BiGe2Te6Tl in R3
functional: r2SCAN+rVV10
formation enthalpy: -0.1 eV atom⁻¹

Ba4SrZnW2O12 in R-3
functional: r2SCAN+U
average volume per atom: 15 Å³/atom

Bi2O9Se2 in P41212, temperature: 300
functional: Boltzmann equation in PET-MAD, on a structure that the potential relaxed and DFT didn't
avg. phonon linewidth/frequency (300 K, BTE, ML potential): 21.40 %

Al2As10Au3GaLi10Zn4(041) surface in C222
functional: r²SCAN
surface energy per unit area: 0.5 J m-2